Calculated properties

Within rVV10, CAuClSe (space group Cmcm) (-0.5% (010) biaxial strain) is found to have a volume of 25.7 A^3/atom.